Formula, Symmetry, Theory, Formation enthalpy [eV/atom]
Al3B2NAs4, R3m, DFT (r2SCAN), -0.27